Calculated properties

Compound, Space group, Functional, ε2^inter(0.5 eV), ε2^inter(0.75 eV), ε2^inter(1 eV), ε2^inter(1.25 eV), ε2^inter(1.5 eV), ε2^inter(2 eV)
Pd3VTe4, P-43m, r2SCAN+rVV10, 47, 18, 18, 25, 16, 8.3
PdLa₃O, "Pnma, no. 62", r2SCAN, 69, 50, 37, 27, 23, 13